Calculated properties

Crystal & Space group & System & Theory & Remark & Result \\
\hline
neutral complex [Cd(C4H4O6)(H2O)5] in water & - & capped trigonal prismatic, singlet, ligand bound by 1 alcohol OH and 1 carboxyl O, protonated at alcohol O and coordinated alcohol O; ligand, in any protonation state: L-tartrate & ωB97M-V/SMD//B3LYP-D4 with 12 explicit outer waters & - & sum of IAO charges on the outer-shell water molecules 0.11 e \\
bare ruthenium(0001) & - & reaction [C5H6O2]H* + HfCp(NMe2)3 → [C5H6O2]Hf(C5H5)(NMe2)2* + HNMe2 (HfCp(NMe2)3 = (cyclopentadienyl)tris(dimethylamido)hafnium) at a full inhibitor layer of acetylacetone (enol) (bound by Hacac → C5H7O2* + ½ H2; 2.5 per nm²), lateral cell area: 1.57 nm² & r2SCAN+rVV10 & not checked against measurements & apparent activation energy relative to the separated reactants -0.27 eV; activation energy Ea referenced to the adsorbed state 0.76 eV; reaction energy with the products still adsorbed, referenced to the separated reactants -0.82 eV; reaction energy including product desorption, relative to the separated reactants -0.48 eV \\
a 6-atom W cluster on bare β-Si3N4(0001) & - & lowest form found, unreacted with the surface & PBEsol & the same calculation in r2SCAN+rVV10 missed its lab check; rests on an intact structure that is metastable against reacting with the surface; the surface is metastable, as it has a lower form & per-atom dissociation energy of the supported cluster into isolated adatoms -0.04 eV; formation energy per atom with respect to bulk metal 1.76 eV; per-atom atomization energy of the supported cluster, to free atoms and the bare surface 7.38 eV; energy to split into supported clusters of 4 and 2 atoms -1.00 eV; energy to split into supported clusters of 3 and 3 atoms -1.39 eV \\
SiI3OC(CH3)(CHC(CH3)(O)) adsorbed on Co/Si-terminated CoSi2(110) & - & - & detailed balance with unit sticking on r2SCAN+rVV10//rev-vdW-DF2 & the same calculation in rev-vdW-DF2 missed its lab check on binding energies; a lower, chelated state may have been missed & log10 k_des (s⁻¹) at 200 °C -6.6; log10 k_des (s⁻¹) at 300 °C -1.9; log10 k_des (s⁻¹) at 400 °C 1.4 \\
GaN in the wurtzite structure & - & (0001) layer biaxially strained by +2% & r2SCAN+rVV10 & not checked against measurements & thickness-extensional coupling factor squared, k_t² 2.9 % \\
AlCl2 adsorbed on Al/Ir-terminated IrAl(110) & - & - & rev-vdW-DF2 & - & d_min(Al–Ir), adsorbate Al to surface Ir 2.53 Å; minimum Al(ads)-Al(surf) bond distance 2.82 Å; d_min(Cl–Al), adsorbate Cl to surface Al 2.58 Å; longest Al-Cl bond length in the adsorbate 2.23 Å \\
a shorted capacitor of polar (Pca21) ZrO2 (111) between Ru(0001) electrodes & - & 4 cation planes thick, hcp Ru strained to fit the film, abrupt single-domain model, polarization counted from cubic fluorite, planes counted from the interface that the polarization points away from & r2SCAN+rVV10 & not checked against measurements & mean Bader charge per cation in cation plane 1 2.58 e; mean Bader charge per cation in cation plane 2 2.68 e; mean Bader charge per cation in cation plane 3 2.68 e; mean Bader charge per cation in cation plane 4 2.52 e \\
product complex of the gas-phase reaction Si(CH3)2(N(CH3)2)2 + Si(CH3)(OSiH3)3 → Si(CH3)3(N(CH3)2) + Si(OSiH3)3(N(CH3)2) & - & singlet; second reactant: a molecular model of a methyl; surface modeled: a low-k organosilicate & r2SCAN-D4//ωB97X-D3(BJ) & not checked against measurements & enthalpy at 298 K with respect to the infinitely separated reactants -20.2 kJ mol⁻¹ \\
clean α-Al2O3(0001) slab & - & surface O atom (bonded to 3 Al, and to Zr of the adsorbate; level with the adsorbate-free surface's top heavy atom; one of 3 alike) beside intact adsorbed Zr(NEtMe)4, 0.73 nm⁻² coverage & r2SCAN on r2SCAN+rVV10 geometries & - & ground-state QTAIM charge of O -1.62 e; final-state Bader charge of O, including the core-hole charge -0.94 e; highest minus lowest initial-state O 1s core-level shift (CLS) among like atoms 0.06 eV \\
(100) face of silicon, 2×1 reconstructed and covered with one hydrogen per dimer atom, after 5.1 hydrogen atoms per square nanometer are swapped for fluorine & - & recoil ejection of F from the surface, F recoil perpendicular to and away from the surface, outermost site, 1 F–Si surface bond, cell area 1.18 nm², 0 K & r²SCAN & Bader's method divides the host's own bonds unreliably & average QTAIM charge of the Si atoms directly bonded to it before the impulse 0.80 e \\
monoclinic HfO2 & P21/c & In on Hf's site, charge -1 & HSE06 & - & on-site force constant of In along the softest direction 15.0 eV/Å²; middle eigenvalue of the on-site force-constant matrix of In 17.7 eV/Å²; on-site IFC of In (stiffest axis) 19.7 eV/Å² \\
gaseous InH3 & - & name: indium trihydride & binary-encounter-Bethe (BEB) theory on Hartree-Fock orbitals with an ωB97M-V threshold & not checked against measurements & maximum total electron-impact ionization cross section 5.56 Å²; electron energy at the peak of the ionisation cross section 68 eV \\